According to HSE06+D3, triclinic SnSiAs2S2 [No. 1] (remark: doubtful: the cell and its end members may not have kept one structure) has an enthalpy of mixing ΔH_mix from the P-1 end members SiAsS and SnAsS of 4.454 meV/atom.
At the LDA level, triclinic SnSi3As4S4 [No. 1] (remark: doubtful: it includes the strain energy of another functional's geometry) shows an enthalpy of mixing ΔH_mix from the P-1 end members SiAsS and SnAsS of 9.727 meV/atom.